First-principles data

- low-density amorphous InGaZnO₄ (5.53 g/cm³), O atom (bonded to 1 In and 3 Zn; 3.23 Å from the defect) at interstitial H (charge -1; as H on metal; nearest metals Zn at 1.7 Å, Zn at 1.7 Å, Ga at 3.3 Å, Zn at 3.5 Å and In at 3.7 Å): HSE06 on r2SCAN geometries (remark: such values missed their lab check; a learned potential made the glass; usually not the lowest form at this charge) ¹⁷O quadrupolar coupling constant C_Q 2.42 MHz